Computed values

a-Si$_{3}$N$_{4}$ with 4.3 NH$_{2}$/nm² and 4.3 NH/nm², 1-hexene adsorbed, cell footprint 1.16 nm²
functional: rev-vdW-DF2//r²SCAN+rVV10
remark: not checked against measurements; one patch of a glass that a learned potential made; the slab has a lower form
energy change on adsorption of the intact molecule (negative if bound): -0.61 eV

bare Ru(0001) surface, tetrakis(ethylmethylamido)hafnium adsorbed on a full inhibitor layer of butanethiol (bound by BuSH → C4H9S* + ½ H2; 5.7 per nm²), cell footprint 1.57 nm²
functional: r²SCAN+rVV10
remark: not checked against measurements
energy change on adsorption of the intact molecule (negative if bound): -0.68 eV

amorphous SiO$_{2}$ with 4.1 OH/nm², bis(cyclopentadienyl)ruthenium adsorbed on a full inhibitor layer of bis(dimethylamino)dimethylsilane (bound by SiMe2(NMe2)2 + H* → SiC4H12N* + C2H7N; 2.1 per nm²), less one molecule per cell,, cell footprint 1.45 nm²
functional: rev-vdW-DF2//r²SCAN+rVV10
remark: not checked against measurements; one patch of a glass that a learned potential made; the reference layer relaxed to a lower form; the slab has a lower form
energy change on adsorption of the intact molecule (negative if bound): -0.63 eV

bare (001) face of TiSi$_{2}$ in the C54 structure (Strukturbericht notation), MoO2Cl2 adsorbed on a full inhibitor layer of acetic acid (bound by AcOH → C2H3O2* + H*; 3.2 per nm²), less one molecule per cell,, cell footprint 1.57 nm²
functional: r²SCAN+rVV10
remark: not checked against measurements; the slab has a lower form
energy change on adsorption of the intact molecule (negative if bound): -3.13 eV

bare TiN(100) slab, (1-ethyl-1,4-cyclohexadiene)(ethylbenzene)ruthenium adsorbed on a full inhibitor layer of 3-hexyne (bound by hexyne → C6H9* + ½ H2; 2.8 per nm²), cell footprint 1.78 nm²
functional: r²SCAN+rVV10
remark: not checked against measurements
energy change on adsorption of the intact molecule (negative if bound): -0.85 eV

amorphous Ta$_{2}$O$_{5}$ with 4.7 OH/nm², tetrakis(dimethylamido)hafnium adsorbed on a full inhibitor layer of trimethoxy(propyl)silane (bound by Si(nPr)(OMe)3 + H* → SiC5H13O2* + CH4O; 1.6 per nm²), cell footprint 1.27 nm²
functional: r²SCAN+rVV10
remark: not checked against measurements; one patch of a glass that a learned potential made; the slab has a lower form
energy change on adsorption of the intact molecule (negative if bound): -0.90 eV

bare W(110), (dimethylamino)dimethyl(octyl)silane adsorbed, 1.48 nm² cell
functional: rev-vdW-DF2//r²SCAN+rVV10
remark: this method missed its lab check on desorption; crowded by its periodic images
energy change on adsorption of the intact molecule (negative if bound): -1.90 eV

bare Cu(111) surface, bis(cyclopentadienyl)ruthenium adsorbed on a full inhibitor layer of butanethiol (bound by BuSH → C4H9S* + ½ H2; 6.1 per nm²), cell footprint 1.48 nm²
functional: rev-vdW-DF2//r²SCAN+rVV10
remark: not checked against measurements
energy change on adsorption of the intact molecule (negative if bound): -0.36 eV

amorphous Al2O3 with 7.2 OH per nm², butylsilane adsorbed, 1.11 nm² cell
functional: ωB97M-V//r²SCAN+rVV10
remark: not checked against measurements; includes a surface proton's move; one patch of a glass that a learned potential made; the slab has a lower form
energy change on adsorption of the intact molecule (negative if bound): -0.88 eV

amorphous HfO$_{2}$ with 6.7 OH/nm², HfCl4 adsorbed on a full inhibitor layer of aniline (bound by aniline + OH* → C6H6N* + H2O; 4.2 per nm²), cell footprint 1.19 nm²
functional: ωB97M-V//r²SCAN+rVV10
remark: not checked against measurements; one patch of a glass that a learned potential made
energy change on adsorption of the intact molecule (negative if bound): -0.69 eV

bare Mo(110) surface, MoCl5 adsorbed on a full inhibitor layer of imidazole (bound by imidazole → C3H3N2* + ½ H2; 5.9 per nm²), cell footprint 1.54 nm²
functional: optB88-vdW//r²SCAN+rVV10
remark: not checked against measurements; the adsorbed precursor is ionized, so this holds only at about one per cell
energy change on adsorption of the intact molecule (negative if bound): -3.60 eV

amorphous TiO2 with 4.1 OH per nm², MoOCl4 adsorbed, 1.46 nm² cell
functional: ωB97M-V//r²SCAN+rVV10
remark: not checked against measurements; one patch of a glass that a learned potential made
energy change on adsorption of the intact molecule (negative if bound): -1.28 eV

hydroxylated m-ZrO$_{2}$(-111), bridging OH coverage 4.5 nm⁻², pyridine adsorbed, cell footprint 1.33 nm²
functional: optB88-vdW//r²SCAN+rVV10
remark: not checked against measurements; includes a rearrangement of the surface
energy change on adsorption of the intact molecule (negative if bound): -1.25 eV

Si0.5Ge0.5(100)-(2×1), with one H on each dimer atom, SiH4 adsorbed, 1.22 nm² cell
functional: optB88-vdW//r²SCAN+rVV10
remark: not checked against measurements; one random arrangement of the alloy
energy change on adsorption of the intact molecule (negative if bound): -0.27 eV

amorphous WO3 with 4.1 OH per nm² (a model of tungsten's native oxide), tetrakis(dimethylamido)hafnium adsorbed on a full inhibitor layer of acetic acid (bound by AcOH + OH* → C2H3O2* + H2O; 3.4 per nm²), less one molecule per cell,, 1.46 nm² cell
functional: optB88-vdW//r²SCAN+rVV10
remark: not checked against measurements; one patch of a glass that a learned potential made
energy change on adsorption of the intact molecule (negative if bound): -1.70 eV

amorphous MoO$_{3}$ with 4.1 OH/nm² (model of the native oxide on Mo), tetrakis(dimethylamido)hafnium adsorbed, cell footprint 1.46 nm²
functional: r²SCAN+rVV10
remark: not checked against measurements; an electron probably moves on adsorption; one patch of a glass that a learned potential made
energy change on adsorption of the intact molecule (negative if bound): -2.20 eV